Calculated properties

We ran r2SCAN with HSE06 band edges on Gd_Be in α-beryllium oxide (remark: an unsure finite-size correction; the host's gap may be too narrow; the carriers probably lie mostly on the host's atoms; this method missed its lab check; 4f levels left out) and found that its (−2/−3) charge transition level above the VBM is 8.98 eV and its (−2/−3) charge transition level below the CBM is 0.58 eV.
When the (Si_C + Al_C) complex in diamond (carbon) (most favourable atomic arrangement for each defect charge) is calculated with DD-r2SCAN (remark: the pair may not be bound), the (+1/0) charge transition level above the VBM is 2.83 eV, the pressure coefficient of ε(+1/0) − EV is 16 meV/GPa and the pressure derivative of the (+1/0) level depth below the conduction-band minimum is -10 meV/GPa.
We ran HISS on Ir_Zr in monoclinic zirconia [P21/c] (total spin moment of 1 μB in the -4 charge state and 0 μB in the -5 charge state) (remark: it has rearranged away from the named sites; one charge is never the lowest (negative U); this method missed its lab check) and found that its (−4/−5) charge transition level above the VBM is 5.22 eV and its (−4/−5) charge transition level below the CBM is 0.92 eV.
We ran r2SCAN meta-GGA on Mo_Al in sapphire (alumina) (total spin moment of 1 μB in the -2 charge state and 0 μB in the -3 charge state) (remark: one charge would lose its carrier to a band; this method missed its lab check) and found that its (−2/−3) charge transition level above the VBM is 7.16 eV and its (−2/−3) charge transition level below the CBM is -0.01 eV.
When In_Ta in LiNbO3-type lithium tantalate is calculated with HSE06 hybrid DFT (remark: a charge may not be stable; the host's gap is unsure), the (+4/+3) charge transition level above the VBM is 0.61 eV, the (+4/+3) charge transition level below the CBM is 4.82 eV, the (+3/+2) charge transition level above the VBM is 0.82 eV and the (+3/+2) charge transition level below the CBM is 4.61 eV.
When interstitial Ag in amorphous TiO2 (energetically preferred site of each cell, arithmetic mean over cells) is calculated with PBEsol on r2SCAN geometries (remark: not checked against measurements; a learned potential made the glass; charge or spin leaves the guest in some cells), the (+2/+1) charge transition level above the VBM is 0.65 eV.
When interstitial Ti in amorphous LaAlO3 (energetically preferred site of each cell, arithmetic mean over cells) is calculated with PBEsol on r2SCAN geometries (remark: not checked against measurements; a learned potential made the glass; charge or spin leaves the guest in some cells), the (+2/+1) charge transition level above the VBM is 3.22 eV.
When Bi_Ge in hexagonal germanium dioxide is calculated with G0W0 from r2SCAN + r2SCAN relaxation energies (remark: spin-orbit coupling matters here, and is left out; the host's gap may be too narrow; not converged with the cell's size; not checked against measurements), the (+1/0) charge transition level above the VBM is 2.83 eV and the (0/−1) charge transition level above the VBM is 3.36 eV.
When In on Zn's site in zinc-blende ZnS [F-43m] is calculated with HSE06 hybrid DFT (remark: a lower state may be missing; a charge may not be stable; the host's gap may be too narrow; this method missed its lab check), the (+1/0) charge transition level above the VBM is 3.20 eV, the (+1/0) charge transition level below the CBM is 0.18 eV, the (0/−1) charge transition level above the VBM is 3.25 eV and the (0/−1) charge transition level below the CBM is 0.13 eV. As measured, ZnS (phase not stated) has a defect level below the conduction band of 0.5 eV (for In, donor, Zn site).
When Ag_i in Al2 As1 Sb1 [P-4m2] (ordered alloy) is calculated with HSE06 + a hydrogenic model with r2SCAN's band mass (remark: a lower state may be missing; spin-orbit coupling matters here, and is left out; less sure for a partly filled d or f shell; this method missed its lab check), the (+1/0) charge transition level above the VBM is 1.32 eV and the (+1/0) charge transition level below the CBM is 0.02 eV.
We ran HSE06 hybrid DFT on the (N_O + Li_Zn) complex in IGZO (InGaZnO4) [P2/m] (with an ordered cation distribution, O site with local environment 2 Ga + 2 Zn, mean neighbour distance 2.03 Å, net spin moment 0 μB when the charge is 0 and 1 μB when it is -1, in a metastable geometry when it is 0) (remark: one charge is never the lowest (negative U); a lower electronic state was found) and found that its (0/−1) charge transition level above the VBM is 0.27 eV and its (0/−1) charge transition level below the CBM is 2.75 eV.
When the (H_i + Ba_Hf) complex in baddeleyite-type hafnium oxide (total spin moment of 0 μB in the +1 charge state and 1 μB in the 0 charge state) is calculated with r2SCAN meta-GGA (remark: one charge is never the lowest (negative U); this method missed its lab check), the (+1/0) charge transition level above the VBM is 0.53 eV and the (+1/0) charge transition level below the CBM is 4.05 eV.
We ran r2SCAN meta-GGA on the (C_i + Ge_Si) complex in diamond cubic silicon (total spin moment of 1 μB in the +1 charge state and 0 μB in the 0 charge state) (remark: this method missed its lab check) and found that its (+1/0) charge transition level above the VBM is 0.13 eV and its (+1/0) charge transition level below the CBM is 0.65 eV.
We ran r2SCAN+rVV10 with HSE06 band edges + a hydrogenic model with r2SCAN's band mass on Er on Ge's site in α-GeSe [Pnma] (remark: this method missed its lab check; 4f levels left out) and found that its (+1/0) charge transition level above the VBM is 1.35 eV and its (+1/0) charge transition level below the CBM is 0.01 eV.
When Ti-site vanadium in tetragonal perovskite barium titanate is calculated with HSE06 hybrid DFT (remark: the perfect host is probably unstable at 0 K; less sure for a partly filled d or f shell; the host's gap is unsure; this method missed its lab check), the (+1/0) charge transition level above the VBM is 1.98 eV, the (+1/0) charge transition level below the CBM is 1.37 eV, the (0/−1) charge transition level above the VBM is 2.36 eV, the (0/−1) charge transition level below the CBM is 0.98 eV, the (−1/−2) charge transition level above the VBM is 2.97 eV and the (−1/−2) charge transition level below the CBM is 0.38 eV.
When Si_Sb in Al8 As7 Sb1 [F-43m] (ordered alloy) is calculated with r2SCAN with HSE06 band edges (remark: may be too deep; only probably shallow; this method missed its lab check), the (0/−1) charge transition level above the VBM is 0.18 eV and the (0/−1) charge transition level below the CBM is 1.48 eV.